Simulation summary

## zinc-blende beryllium polonide, temperature: 600, bands: hse06, carriers: electrons, doping: 19
r2SCAN's bands fitted to HSE06's (with spin-orbit coupling) results
SOC-included HSE06 gap of the input bands: 1.40 eV

## Cu3Sb4Sc3 in I-43d, No. 220, temperature: 300, bands: hse06, carriers: holes, doping: 19
r2SCAN's bands fitted to HSE06's (with spin-orbit coupling) results
SOC-included HSE06 gap of the input bands: 0.46 eV

## CsRh5S8 in C2/m, No. 12, temperature: 600, bands: hse06, carriers: holes, doping: 19
r2SCAN's bands fitted to HSE06's (with spin-orbit coupling) results
SOC-included HSE06 gap of the input bands: 1.38 eV

## AlAuSnTe4 in I-4, No. 82, temperature: 600, bands: hse06, carriers: holes, doping: 19
r2SCAN's bands fitted to HSE06's (with spin-orbit coupling) results
SOC-included HSE06 gap of the input bands: 0.54 eV

## ordered GaSb0.75As0.25 in I-42m, No. 121
r2SCAN's bands fitted to HSE06's (with spin-orbit coupling) results
SOC-included HSE06 gap of the input bands: 0.73 eV

## magnesium telluride in Fm-3m, No. 225, temperature: 600, bands: hse06, carriers: electrons, doping: 19
r2SCAN's bands fitted to HSE06's (with spin-orbit coupling) results
SOC-included HSE06 gap of the input bands: 0.77 eV

## Ge3Ir2Te3 in R-3, No. 148, temperature: 300, bands: hse06, carriers: holes, doping: 19
r2SCAN's bands fitted to HSE06's (with spin-orbit coupling) results
SOC-included HSE06 gap of the input bands: 0.90 eV

## hexagonal GST124, temperature: 600, bands: hse06, carriers: holes, doping: 19
r2SCAN's bands fitted to HSE06's (with spin-orbit coupling) results
SOC-included HSE06 gap of the input bands: 0.21 eV

## Au2CuTaTe4 in P-42c, No. 112
r2SCAN's bands fitted to HSE06's (with spin-orbit coupling) results
SOC-included HSE06 gap of the input bands: 1.49 eV

## SrPb4Se5 in P4/mmm
r2SCAN's bands fitted to HSE06's (with spin-orbit coupling) results
SOC-included HSE06 gap of the input bands: 0.29 eV

## AlAu3CuGa3Te8 in P-4, No. 81, temperature: 600, bands: hse06, carriers: holes, doping: 19
r2SCAN's bands fitted to HSE06's (with spin-orbit coupling) results
SOC-included HSE06 gap of the input bands: 0.64 eV

## BiSbTe4 in P3m1, No. 156, temperature: 600, bands: hse06, carriers: holes, doping: 19
r2SCAN's bands fitted to HSE06's (with spin-orbit coupling) results
SOC-included HSE06 gap of the input bands: 0.16 eV